Simulation summary

With DFT (PBE), we obtain for a thin (10-10)-oriented layer of Ti (about 13 Å thick, with Co for the outermost Ti) a mean distance to the nearest neighbour of 2.596 Å, a height between the outermost atoms of 9.357 Å and a distance from a replaced site to the nearest atom of the rest of the film of 2.305 Å.
With DFT-LDA, we obtain for the (11-20) surface plane of delafossite CoO2Pd (space group #166) (5.6 Å film) a mean distance to the nearest neighbour of 1.853 Å, a distance between the film's outermost nuclei of 4.123 Å and a shortest distance between two atoms of 1.805 Å.
Calculations on the (001) surface of ScGe (space group Cmcm) (16.8 Å film) with DFT (PBEsol) yield a mean distance to the nearest neighbour of 2.653 Å, a distance between the film's outermost nuclei of 15.31 Å and a shortest distance between two atoms of 2.520 Å.
With DFT (PBEsol), we obtain for the (11-20) surface plane of hexagonal Ba2Cl2PRb (space group #187) (8.9 Å film) a mean distance to the nearest neighbour of 3.064 Å, a distance between the film's outermost nuclei of 6.697 Å and a shortest distance between two atoms of 3.001 Å.
Calculations on the (11-20) surface plane of trigonal CdMgO3Zn (space group #156) (4.6 Å film) with DFT (PBEsol) yield a mean distance to the nearest neighbour of 1.928 Å, a distance between the film's outermost nuclei of 3.645 Å and a shortest distance between two atoms of 1.811 Å.
With DFT (PBEsol), we obtain for the (001) surface plane of rock-salt CZr (18.7 Å film) a mean distance to the nearest neighbour of 2.297 Å, a distance between the film's outermost nuclei of 16.33 Å and a shortest distance between two atoms of 2.227 Å.
With DFT (PBEsol), we obtain for the (001) surface of NbPSe (space group Immm) (12.4 Å film) a mean distance to the nearest neighbour of 2.507 Å, a distance between the film's outermost nuclei of 11.12 Å and a shortest distance between two atoms of 2.313 Å.
With DFT (PBEsol), we obtain for the (11-20) surface of Li4MgHg2Ge (space group R3m) (6.8 Å film) a mean distance to the nearest neighbour of 2.692 Å, a distance between the film's outermost nuclei of 5.198 Å and a shortest distance between two atoms of 2.589 Å.
Calculations on the (001) surface plane of tetragonal N3Ta2Ti (space group #139) (6.5 Å film) with DFT (PBEsol) yield a mean distance to the nearest neighbour of 2.087 Å, a distance between the film's outermost nuclei of 4.540 Å and a shortest distance between two atoms of 1.996 Å.
With DFT (PBEsol), we obtain for the (110) surface of TaWO4 (space group I41md) (4.9 Å film) a mean distance to the nearest neighbour of 1.922 Å, a distance between the film's outermost nuclei of 5.156 Å and a shortest distance between two atoms of 1.879 Å.
With DFT (PBE), we obtain for the (110) surface plane of B2 AlNi (space group #221) (6.1 Å film) a mean distance to the nearest neighbour of 2.463 Å, a distance between the film's outermost nuclei of 4.276 Å and a shortest distance between two atoms of 2.416 Å.
With DFT (PBEsol), we obtain for the (0001) surface of hcp Ru (space group P63/mmc) (12.7 Å film) a mean distance to the nearest neighbour of 2.586 Å, a distance between the film's outermost nuclei of 10.47 Å and a shortest distance between two atoms of 2.563 Å.